Computed values

Task: estimate the r²SCAN result for orthorhombic SnPbCs2 (Pmmn).
Answer: magnetization M 0.00 μ_B/atom

Q: What does r²SCAN give for trigonal Al3CuNi (P3m1)?
A: The shear modulus μ is 95 GPa and the elastic modulus (E) is 230 GPa.

Task: estimate the r²SCAN result for Li2SrNb2O7 (I4/mmm).
Answer: formation energy -2.92 eV/atom

Q: What does an independent-particle absorption spectrum (r2SCAN, shifted to HSE06's gap) give for MgV4O5 (I4/mmm) (gap: HSE06, wavelength: 589, thickness: 500)?
A: The calculated blueshift of the optical absorption onset from the electronic band gap is 0.34 eV, the spread in the absorption edge across light polarizations is 0.31 eV, the optical absorption coefficient α at 589 nm is 0.00 per μm, the maximum theoretical power conversion efficiency (PCE) of a solar absorber layer 500 nm thick is 2.3 % and the Abbe number is 17.0.